First-principles data

Compound, Case, Method, Remark, E_HOMO − E_vac (atom side) [eV], E_LUMO − E_vac (atom side) [eV]
single Cu atom on unsupported monolayer hexagonal BN with one B vacancy at 4% equibiaxial tensile strain, "adsorption geometry, 71-atom sheet under periodic boundary conditions", r²SCAN+rVV10, -, -6.02, -4.77
single Ru atom on freestanding monolayer h-BN with one N vacancy, "adatom arriving from the upper side, at its relaxed position, 71-atom periodic layer", HSE06+rVV10 on r²SCAN+rVV10 geometries, -, -5.24, -2.76
"single Hf adatom on a defect-free, free-standing h-BN monolayer", "adsorption geometry, 72-atom sheet under periodic boundary conditions", r²SCAN+rVV10, -, -3.79, -2.32
lone silver atom on a free-standing one-layer h-BN membrane with a 21.8° pentagon/heptagon tilt grain boundary of the B-B bonded type, "adatom arriving from the upper side, at its relaxed position, 96-atom periodic layer", HSE06+rVV10 on r²SCAN+rVV10 geometries, "the cell has a second, opposite boundary", -4.42, -3.16
"single Bi adatom on free-standing monolayer h-BN with an H-terminated six-atom ring vacancy (6 rim atoms, one H each)", "adsorption geometry, 72-atom sheet under periodic boundary conditions", r²SCAN+rVV10, -, -5.49, -2.91
Cs adatom on free-standing single-layer hexagonal BN with a four-atom vacancy (one N plus its three nearest neighbours) and 6 O-substituted rim atoms, "adsorption geometry, 68-atom sheet under periodic boundary conditions", HSE06+rVV10 on r²SCAN+rVV10 geometries, -, -2.11, -1.78
"free-standing defect-free H-phase MoS₂ monolayer with one Cu adatom, at 6% biaxial tensile strain", "adsorption geometry, 81-atom sheet under periodic boundary conditions", HSE06+rVV10 on r²SCAN+rVV10 geometries, the spin state depends on the k-mesh, -5.47, -5.02
one Pb atom on free-standing pristine monolayer 1T-HfS2, "where it lands, in a periodic sheet of 48 atoms", HSE06+rVV10 on r²SCAN+rVV10 geometries, the spin state depends on the k-mesh, -4.43, -4.16
one Fe atom on suspended single-layer 1H-MoS₂ with a vacancy cluster of one Mo plus its six nearest-neighbour S atoms, "adsorption geometry, 74-atom sheet under periodic boundary conditions", HSE06+rVV10 on r²SCAN+rVV10 geometries, -, -6.11, -5.58
one Pd atom on free-standing pristine monolayer 1T-HfS2, "where it lands, in a periodic sheet of 48 atoms", r²SCAN+rVV10, -, -6.26, -4.90
Au adatom on free-standing 1L 1H-MoSe₂ with one top-face Se atom exchanged for O, "adatom arriving from the upper side, at its relaxed position, 81-atom periodic layer", HSE06+rVV10 on r²SCAN+rVV10 geometries, -, -5.20, -4.32
isolated Cd atom on a suspended pristine 1H-WS₂ monolayer, "adsorption geometry, 81-atom sheet under periodic boundary conditions", r²SCAN+rVV10, -, -5.57, -4.00
"one Li atom on free-standing pristine monolayer h-BN, at 4% biaxial tension", "where it lands, in a periodic sheet of 72 atoms", r²SCAN+rVV10, -, -2.90, -1.81
Rh adatom on free-standing 1L 1H-MoTe₂ with one top-face Te atom exchanged for O, "adatom arriving from the upper side, at its relaxed position, 63-atom periodic layer", r²SCAN+rVV10, -, -4.77, -4.29
one Au atom on free-standing monolayer 1H-WSe2 with one W vacancy, "where it lands from above, in a periodic sheet of 80 atoms", r²SCAN+rVV10, -, -4.90, -4.51
"single V adatom on free-standing monolayer h-BN with an H-terminated six-atom ring vacancy (6 rim atoms, one H each)", "adsorption geometry, 72-atom sheet under periodic boundary conditions", HSE06+rVV10 on r²SCAN+rVV10 geometries, -, -3.53, -2.02